amorphous indium gallium zinc oxide with an atomic ratio of In:Ga:Zn = 3:2:1, O atom (bonded to 2 Ga and 1 Zn; 2.64 Å from the defect) at an O vacancy holding one H (charge -1; as H on metal; the missing O was bonded to 1 In, 1 Ga and 2 Zn; nearest metals Ga at 1.8 Å, Zn at 1.8 Å, In at 2.4 Å, Zn at 2.4 Å and Ga at 2.6 Å) by HSE06 on r2SCAN geometries (remark: such values missed their lab check; a learned potential made the glass; it may ionize in a larger cell; metals trap two of the electrons, and in HSE06 such forms are almost never as stable as charge +1) → ¹⁷O C_Q 5.23 MHz
amorphous In-Ga oxide (In:Ga = 2:1), O atom (bonded to 2 In and 1 Ga; 2.93 Å from the defect) at an O vacancy holding one H (charge -1; as H on metal; the missing O was bonded to 2 In and 2 Ga; nearest metals In at 1.9 Å, Ga at 1.9 Å, Ga at 2.1 Å, In at 2.6 Å and Ga at 3.5 Å) by DFT (r2SCAN) (remark: such values missed their lab check; a learned potential made the glass; metals trap two of the electrons, and in HSE06 such forms are almost never as stable as charge +1) → ¹⁷O C_Q 4.72 MHz, EFG tensor asymmetry 0.18
amorphous Ga-Zn-O with Ga:Zn = 2:1, O atom (bonded to 3 Ga; 2.75 Å from the defect) at an O vacancy (charge +2; the missing O was bonded to 2 Ga and 1 Zn; nearest metals Ga at 2.3 Å, Ga at 2.5 Å, Ga at 2.6 Å, Zn at 3.1 Å and Ga at 3.4 Å) by HSE06 on r2SCAN geometries (remark: such values missed their lab check; a learned potential made the glass) → ¹⁷O C_Q 6.08 MHz
amorphous In-Ga oxide (In:Ga = 1:5), O atom (bonded to 2 In and 1 Ga; 3.34 Å from the defect) at an O vacancy holding one H (charge +1; as H on metal; the missing O was bonded to 1 In and 2 Ga; nearest metals Ga at 1.9 Å, Ga at 2.1 Å, In at 2.2 Å, Ga at 3.6 Å and Ga at 3.6 Å) by HSE06 on r2SCAN geometries (remark: such values missed their lab check; a learned potential made the glass) → ¹⁷O C_Q 6.50 MHz